Calculated properties

At the MACE-MPA-0 (machine-learned potential) level, Zn₂ZrSiO₆ (#146) shows a lowest ω_opt(Γ) (< 0 if imaginary) of 65.25 1/cm.

According to GGA-PBEsol, PbGa2H2 (P-3m1) has a lowest ω_opt(Γ) (< 0 if imaginary) of 30.56 1/cm.

According to PET-OMAD-S (machine-learned potential), a sheet of HfSeTe (+1.2% biaxial strain in its plane) has a lowest ω_opt(Γ) (< 0 if imaginary) of 86.90 1/cm.

At the GGA-PBEsol level, the Th-Co compound ThCo₂ (#227) shows a lowest ω_opt(Γ) (< 0 if imaginary) of 97.85 1/cm.

At the r2SCAN+D4 level, In₃AlAs₃Bi (#38) shows a lowest ω_opt(Γ) (< 0 if imaginary) of 15.05 1/cm.

At the GGA-PBE level, PdTe2 (P-3m1) (-1% biaxial strain in the (0001) plane) shows a lowest ω_opt(Γ) (< 0 if imaginary) of 69.95 1/cm.

According to GGA-PBEsol, ordered Sn₀.₂₅Si₀.₂₅Ge₀.₅ (#115) (+2.4% uniaxial strain along [001]) has a lowest ω_opt(Γ) (< 0 if imaginary) of 44.01 1/cm.

At the PET-OMat-S (machine-learned potential) level, SC16 GaAs (Pa-3) (at 4 GPa) shows a lowest ω_opt(Γ) (< 0 if imaginary) of 61.66 1/cm.

At the GGA-PBEsol level, Al₂CS (#156) shows a lowest ω_opt(Γ) (< 0 if imaginary) of 143.9 1/cm.

At the revPBE+D3(BJ) level, InAlPAs (#156) (-2.4% biaxial strain in the (0001) plane) shows a lowest ω_opt(Γ) (< 0 if imaginary) of 58.71 1/cm.

According to GGA-PBEsol, antifluorite diiridium phosphide has a lowest ω_opt(Γ) (< 0 if imaginary) of 184.2 1/cm.

According to PET-OMAD-S+D3(BJ) (machine-learned potential), sellaite (magnesium fluoride) (-3.6% biaxial strain in the (001) plane, other dimensions held) has a lowest ω_opt(Γ) (< 0 if imaginary) of -72.86 1/cm.